Computed values

Crystal & Case & Theory & Remark & Result \\
\hline
0.25 ML O(hcp)/Ru(0001)-(2×2) & C atom (bonded to H, 2 C and Ru; one of 5 alike) of intact adsorbed (2,4-dimethylpentadienyl)(ethylcyclopentadienyl)ruthenium, surface concentration Γ = 0.99 nm⁻² & PBEsol ΔSCF on r2SCAN+rVV10 geometries & not checked against measurements & core-level C 1s binding-energy shift (relative to C bonded to H, 2 C and Ru in gaseous Ru(EtCp)(dmpd), 1.43, 1.43 and 2.18 Å from its heavy neighbours, after adding the adsorbate-free surface's work function) 0.31 eV \\
non-crystalline Al$_{2}$O$_{3}$ carrying 7.2 OH per nm² of surface & C atom (in a molecule with no bond to the surface; bonded to 2 C and S) of intact adsorbed PhSH, surface concentration Γ = 0.90 nm⁻² & HSE06 ΔSCF on r2SCAN+rVV10 geometries & not checked against measurements; one small patch, and a learned potential made the glass; the surface is metastable, as it has a lower form & core-level C 1s binding-energy shift (relative to C bonded to 2 C and S in gaseous PhSH) -0.12 eV \\